Computed values

We ran DFT (r2SCAN) on SiAt4O12 in P-1 and found that its n(Si 3p) per atom summed over filled states is 0.8, its occupied Si 3p band centre relative to the VBM is -5.50 eV, its n(At 6p) per atom summed over filled states is 2.0, its occupied At 6p band centre relative to the VBM is -5.44 eV, its n(O 2p) per atom summed over filled states is 4.9 and its occupied O 2p band centre relative to the VBM is -2.69 eV.
We ran r2SCAN+U on Li4MnPdO6 in C2 and found that its ΔH_f is -1.85 eV/atom.
We ran DFT (r2SCAN) on Zr5Ni4Al in P4/m and found that its incompressibility is 140 GPa.
When Zn2MnO4 in P4322 is calculated with r2SCAN+U, the NN Mn–O separation is 1.88 Å and the NN Zn–O separation is 1.96 Å.
When Ba2HfMoO6 in I4/mmm is calculated with r2SCAN+U shifted to the HSE06 gap, the calculated offset of the absorption onset above the band gap is 2.07 eV, the direct-transition absorption onset at α = 10 × 10⁴ cm⁻¹ is 3.45 eV, the optical absorption coefficient for vertical transitions at a wavelength of 589 nm is 0.11 per μm and the ideal PCE at 0.5 μm absorber thickness (direct transitions only) is 2.0 %.
When Hf2Ru5AlB2 in P4/mbm is calculated with DFT (r2SCAN), the average Hf Bader charge is 1.74 e, the average Ru Bader charge is -0.92 e, the average Al Bader charge is 1.84 e and the average B Bader charge is -0.35 e.
When Pt3Ga2As in Cmcm is calculated with DFT (r2SCAN), the n(Pt 5d) per atom summed over filled states is 8.9, the occupied Pt 5d band centre relative to E_F is -3.89 eV, the n(Ga 4s) per atom summed over filled states is 1.2, the occupied Ga 4s band centre relative to E_F is -6.96 eV, the n(Ga 4p) per atom summed over filled states is 2.0 and the occupied Ga 4p band centre relative to E_F is -4.18 eV.
We ran DFT (r2SCAN) on Sr4AlGe3 in Pmm2 and found that its elastic constant C11 is 85.4 GPa, its elastic constant C12 is 22.8 GPa, its elastic constant C13 is 18.0 GPa, its elastic constant C22 is 78.4 GPa, its elastic constant C23 is 22.0 GPa and its elastic constant C33 is 70.9 GPa.
When PaSe2BrCl in P-1 is calculated with r2SCAN+rVV10, the hole effective mass at 18° from the normal to the ac plane is 1.8 m₀ and the m* of holes at 14° from the a-axis is 9.9 m₀.
We ran DFT (r2SCAN) on SrPdCd2 in Cmcm and found that its volume is 24.1 Å³ per atom.
We ran DFT (r2SCAN) on ScZrGa in P63/mmc and found that its incompressibility is 91 GPa.
We ran DFT (r2SCAN) on TiNb5Ru10B4 in P4/m and found that its electronic DOS at the Fermi energy is 0.24 per eV per atom.
We ran DFT (r2SCAN) on CaPt2In3 in Pn-3m and found that its electronic DOS at the Fermi energy is 0.57 per eV per atom.
We ran DFT (r2SCAN) on Na2Cr3Te2Se4 in C2/m and found that its NN Cr–Se separation is 2.53 Å, its NN Cr–Te separation is 2.74 Å and its NN Na–Se separation is 2.94 Å.
We ran DFT (r2SCAN) on Mn2RhSi in I-4m2 and found that its n(Mn 3d) per atom summed over filled states is 5.7, its occupied Mn 3d band centre relative to E_F is -3.23 eV, its n(Rh 4d) per atom summed over filled states is 8.4, its occupied Rh 4d band centre relative to E_F is -3.41 eV, its n(Si 3p) per atom summed over filled states is 3.2 and its occupied Si 3p band centre relative to E_F is -4.48 eV.
We ran r2SCAN+U on Cs5CdNi4F15 in P63/mmc and found that its ΔE_hull is 1 meV per atom and its calculated density is 5.11 g/cm^3.